{"formula": "SnGe2C3", "sg": "Cc, no. 9", "case": "P incorporated on the C sublattice (site 2 of 3), sublattice concentration 1/18", "xc": "SevenNet-l3i5 (machine-learned potential)", "substitution energy [eV]": -0.39}
{"formula": "orthorhombic PbHfO3", "sg": "Pbam, no. 55", "case": "Sb incorporated on the Pb sublattice (4-fold site), sublattice concentration 1/8", "xc": "PBEsol", "substitution energy [eV]": 1.92}
{"formula": "A7 Sb", "case": "substitutional Te impurity, sublattice concentration 1/32", "xc": "rSCAN", "remark": "doubtful: it includes the strain energy of another functional's geometry", "substitution energy [eV]": 0.40}
{"formula": "WMoSe2Te2", "sg": "P3m1", "case": "V substituting for W, 1 in 4", "xc": "PET-OMat-S (machine-learned potential)", "remark": "doubtful: it includes the strain energy of another functional's geometry", "substitution energy [eV]": -0.71}
{"formula": "Pb2Bi2Te5", "sg": "P-3m1", "case": "In substituting for Pb, 1 in 8", "xc": "r2SCAN", "remark": "doubtful: it includes the strain energy of another functional's geometry", "substitution energy [eV]": 0.27}
{"formula": "copper titanium sulfide CuTi2S4", "sg": "I41/amd, no. 141", "case": "Ga incorporated on the Cu sublattice, sublattice concentration 1/4", "xc": "PBE", "substitution energy [eV]": 0.07}
{"formula": "ordered GaTe0.5Se0.5", "sg": "P-6m2, no. 187", "case": "Br incorporated on the Te sublattice, sublattice concentration 1/8", "xc": "PBE+D3(BJ)", "substitution energy [eV]": -0.15}
{"formula": "WSTe", "sg": "P-6m2, no. 187", "case": "Bi incorporated on the Te sublattice, sublattice concentration 1/8", "xc": "PBE+D3(BJ)", "remark": "doubtful", "substitution energy [eV]": 1.17}
{"formula": "zinc-blende GaSb", "sg": "F-43m", "case": "Si substituting for Sb, 1 in 16", "xc": "MACE-MPA-0 (machine-learned potential)", "substitution energy [eV]": 0.62}
{"formula": "GeSi2C2Sn", "sg": "P3m1", "case": "B substituting for C (site 4 of 4), 1 in 12", "xc": "PBE", "substitution energy [eV]": -0.32}
{"formula": "SiO2", "sg": "P1, no. 1", "case": "Sb incorporated on the Si sublattice (site 3 of 4), sublattice concentration 1/8", "xc": "revPBE", "remark": "doubtful: it includes the strain energy of another functional's geometry", "substitution energy [eV]": 6.06}
{"formula": "In3Al4P5As2", "sg": "P1, no. 1", "case": "Ge incorporated on the As sublattice (next to 1 Al and 3 In), sublattice concentration 1/4", "xc": "SevenNet-l3i5 (machine-learned potential)", "substitution energy [eV]": 0.90}
{"formula": "layered Li2MnO3", "sg": "C2/m, no. 12", "case": "F incorporated on the O sublattice (site 2 of 2), sublattice concentration 1/18", "xc": "PBEsol", "substitution energy [eV]": -0.35}
{"formula": "Cu2O", "sg": "P42/nnm", "case": "P substituting for O, under +0.8% of biaxial strain in the (001) plane, 1 in 8", "xc": "PBEsol", "substitution energy [eV]": 2.40}
{"formula": "chalcopyrite ZnGeAs2", "case": "Se incorporated on the As sublattice, sublattice concentration 1/16", "xc": "PBE", "remark": "doubtful", "substitution energy [eV]": 0.09}
{"formula": "BaCa2PAs", "sg": "P4mm", "case": "Te substituting for P, 1 in 6", "xc": "WC", "remark": "doubtful: it includes the strain energy of another functional's geometry", "substitution energy [eV]": 0.36}
{"formula": "costibite CoSbS", "sg": "Pmn21, no. 31", "case": "Mn incorporated on the Co sublattice, sublattice concentration 1/8", "xc": "PET-OMat-S (machine-learned potential)", "substitution energy [eV]": 0.34}
{"formula": "InGa2N3", "sg": "I-4m2", "case": "Sn substituting for Ga, under +2% of biaxial strain in the (001) plane (on the ordered crystal's own axes), 1 in 10", "xc": "r2SCAN", "remark": "doubtful: it includes the strain energy of another functional's geometry", "substitution energy [eV]": 2.08}
{"formula": "lanthanum yttrium selenide LaY3Se4", "sg": "Pm-3m, no. 221", "case": "Lu incorporated on the La sublattice, sublattice concentration 1/4", "xc": "LDA", "substitution energy [eV]": 0.23}
{"formula": "scandium niobium cobalt antimonide ScNbCo2Sb2", "sg": "R3m, no. 160", "case": "Ti incorporated on the Sc sublattice, sublattice concentration 1/4", "xc": "MACE-MPA-0 (machine-learned potential)", "substitution energy [eV]": 0.41}
{"formula": "GeCS4", "sg": "I-4, no. 82", "case": "In incorporated on the Ge sublattice, sublattice concentration 1/5", "xc": "PET-OMat-S (machine-learned potential)", "substitution energy [eV]": 0.00}
{"formula": "NaMg4Sc", "sg": "F-43m", "case": "Ta substituting for Sc, 1 in 4", "xc": "PBE", "remark": "doubtful: it includes the strain energy of another functional's geometry", "substitution energy [eV]": 2.94}
{"formula": "CdPbSSe", "sg": "R3m, no. 160", "case": "In incorporated on the Cd sublattice, sublattice concentration 1/7", "xc": "SevenNet-0 (machine-learned potential)", "substitution energy [eV]": -0.11}
{"formula": "Au2P3", "sg": "C2/m", "case": "Ag substituting for Au (2-fold site), 1 in 12", "xc": "r2SCAN", "substitution energy [eV]": 0.29}
{"formula": "BiNb2SbS4", "sg": "P-3m1, no. 164", "case": "P incorporated on the S sublattice (site 2 of 2), sublattice concentration 1/16", "xc": "PBE", "remark": "doubtful", "substitution energy [eV]": 1.04}
{"formula": "Cd2Sn2AsP3", "sg": "C2, no. 5", "case": "Al incorporated on the Cd sublattice, sublattice concentration 1/8", "xc": "PET-OMat-S (machine-learned potential)", "substitution energy [eV]": -0.45}
{"formula": "ordered AlAs0.6Sb0.4", "sg": "C2, no. 5", "case": "Te incorporated on the Sb sublattice, sublattice concentration 1/6", "xc": "PBE+D3", "remark": "doubtful: it includes the strain energy of another functional's geometry", "substitution energy [eV]": 0.22}
{"formula": "GaAlN2", "sg": "Cm", "case": "Ge substituting for Ga (site 1 of 3), 1 in 9", "xc": "MACE-MPA-0 (machine-learned potential)", "substitution energy [eV]": 0.93}
{"formula": "Ru-Ir compound Ru5Ir", "sg": "R32, no. 155", "case": "Co incorporated on the Ir sublattice, sublattice concentration 1/4", "xc": "PBEsol", "substitution energy [eV]": 0.58}
{"formula": "hafnium tin oxide HfSn3O8", "sg": "C2/m, no. 12", "case": "F incorporated on the O sublattice (site 3 of 3), sublattice concentration 1/16", "xc": "LDA", "substitution energy [eV]": 0.84}
{"formula": "gallium telluride Ga3Te4", "sg": "I41/amd, no. 141", "case": "Sn incorporated on the Ga sublattice (6-fold site), sublattice concentration 1/12", "xc": "r2SCAN", "remark": "doubtful: it includes the strain energy of another functional's geometry", "substitution energy [eV]": 0.22}
{"formula": "MoSeTe", "sg": "P-6m2", "case": "Sb substituting for Mo (next to 6 Te), 1 in 8", "xc": "rev-vdW-DF2", "remark": "doubtful", "substitution energy [eV]": 3.01}